Computed values

ordered Sn0.4Ge0.6 (space group C2/m, monoclinic)
functional: PBEsol
computed VBM–CBM gap: 0.00 eV

NiCN2 (nickel carbodiimide) (space group R-3m, rhombohedral)
functional: HSE06
computed VBM–CBM gap: 3.13 eV

ZrGeO4 (zirconium germanate) (space group Cmmm, orthorhombic), -2.25% biaxial strain in the (010) plane
functional: mBEEF
computed VBM–CBM gap: 2.26 eV

LuTi2Al2Ga2 (space group Imm2, orthorhombic)
functional: HSE06
computed VBM–CBM gap: 0.00 eV

KCa2TaO5 (space group Immm, orthorhombic)
functional: HSE06
computed VBM–CBM gap: 4.78 eV

Ag3Au2Zn (space group P4/mmm, tetragonal)
functional: HSE06
computed VBM–CBM gap: 0.00 eV

Si2C (disilicon carbide) (space group I-4m2, tetragonal), on the lattice of Ge2C
functional: HSE06
computed VBM–CBM gap: 0.77 eV

Mg2ScPb (space group P4/mmm), on the lattice of Mg2ScSn
functional: MVS
computed VBM–CBM gap: 0.00 eV